[LDA] cubic NiRh3 (No. 221) (remark: doubtful): ⟨v_F⟩ = 3.032 10⁵ m/s
[r2SCAN+SOC] cubic Mg3Ba (No. 225) (remark: doubtful): ⟨v_F⟩ = 3.249 10⁵ m/s
[r2SCAN] tetragonal CuPdTiHf (No. 99) (remark: doubtful): ⟨v_F⟩ = 3.928 10⁵ m/s
[AM05] tetragonal AlAgAu2 (No. 123) (remark: doubtful): ⟨v_F⟩ = 9.929 10⁵ m/s
[LDA] cubic ordered Ba0.5Sr0.25Ca0.25 (No. 216) (remark: doubtful): ⟨v_F⟩ = 1.840 10⁵ m/s
[LDA] rhombohedral ZnPdSr2 (No. 160) (remark: doubtful): ⟨v_F⟩ = 5.196 10⁵ m/s
[LDA] tetragonal CuPd2V (No. 123) (remark: doubtful): ⟨v_F⟩ = 3.344 10⁵ m/s
[HSE06] tetragonal SnTe3 (No. 123) (remark: doubtful): ⟨v_F⟩ = 11.59 10⁵ m/s
[PBEsol] tetragonal In3Te (No. 123): ⟨v_F⟩ = 8.862 10⁵ m/s
[sX-LDA] tetragonal AuMgCa2 (No. 123): ⟨v_F⟩ = 5.842 10⁵ m/s
[r2SCAN] Ba2PtAl (R3m) (remark: doubtful): ⟨v_F⟩ = 2.472 10⁵ m/s
[vdW-DF3-opt2] rhombohedral CuPtBa2 (No. 160) (remark: doubtful): ⟨v_F⟩ = 3.139 10⁵ m/s
[r2SCAN] cubic BiSnAu (No. 216): ⟨v_F⟩ = 7.416 10⁵ m/s
[r2SCAN] Au3Cu (Pm-3m): ⟨v_F⟩ = 9.529 10⁵ m/s
[LDA (VWN)] L12 AgCu3 (Pm-3m) (remark: doubtful): ⟨v_F⟩ = 8.447 10⁵ m/s
[r2SCAN+SOC] hexagonal ZrPo (No. 194) (remark: doubtful): ⟨v_F⟩ = 3.496 10⁵ m/s
[PBEsol] delta-TiH2: ⟨v_F⟩ = 1.948 10⁵ m/s
[r2SCAN] cubic CuAgScY (No. 216) (remark: doubtful): ⟨v_F⟩ = 4.518 10⁵ m/s
[PBEsol] Cu3Au-type Cu3Pt (remark: doubtful): ⟨v_F⟩ = 4.933 10⁵ m/s
[AM05] tetragonal CaSr2 (No. 139) (remark: doubtful): ⟨v_F⟩ = 3.095 10⁵ m/s
[r2SCAN] hexagonal HfN (No. 194) (remark: doubtful): ⟨v_F⟩ = 5.367 10⁵ m/s
[LDA] cubic FeMoV2 (No. 225) (remark: doubtful): ⟨v_F⟩ = 2.252 10⁵ m/s
[HISS] tetragonal CuAgYLa (No. 99) (remark: doubtful): ⟨v_F⟩ = 5.347 10⁵ m/s
[r2SCAN] rhombohedral RhSrBaGe (No. 160) (remark: doubtful): ⟨v_F⟩ = 2.341 10⁵ m/s